DFT results

harmonic transition-state theory on r2SCAN+rVV10//rev-vdW-DF2 predicts that the surface reaction Zn(C2H5)2_ads → Zn(C2H5)_ads + C2H5_ads over Ru(0001) (remark: the same calculation in rev-vdW-DF2 missed its lab check on barriers; it probably has a faster way to split; no saddle was found on the path; a reactant or product has no intact minimum) has a log10(k_rev/s⁻¹) at 300 °C, per site at unit coverages of 3.4.